Computed values

| formula | system | theory | remark | s-projected atomic spin population (PAW sphere) [electrons] | p contribution to the atom's net spin in its projector augmented-wave (PAW) sphere [electrons] | d-orbital spin population in the atom's PAW sphere [electrons] |
|---|---|---|---|---|---|---|
| amorphous InGaZnO4 cooled from the melt at 3 K/ps | In atom (neighbours O at 2.14, 2.15, 2.18, 2.22, 2.31 and 2.52 Å; nearest metal Zn at 3.03 Å; 2.76 Å from the defect) at interstitial H (charge 0; as H on metal; nearest metals In at 2.0 Å, Ga at 2.1 Å, Ga at 2.7 Å, Ga at 2.7 Å and In at 2.8 Å) | DFT (r2SCAN) | a learned potential made the glass; the structure isn't a minimum in HSE06; this form is never the stable one in HSE06 | -0.002 | -0.002 | 0.000 |